{"compound": "Nb2LuYO8", "space_group": "C2", "method": "LDA", "cell volume per atom [Å³/atom]": 11.7}
{"compound": "Hg2Zn2STe3", "space_group": "Pm", "system": "at 2 GPa", "method": "r2SCAN", "maximum distance from S to its first-shell neighbors [Å]": 2.559, "ΔV/V [%]": -3.880}
{"compound": "SnB2TiS6", "space_group": "R-3", "system": "+0.5% biaxial strain in the (0001) plane", "method": "r2SCAN", "cell volume per atom [Å³/atom]": 20.2}
{"compound": "PbO (lead(II) oxide)", "space_group": "Pmn2_1", "method": "rev-vdW-DF2", "lowest optical phonon frequency at Γ (imaginary shown as negative) [cm^-1]": 51.49}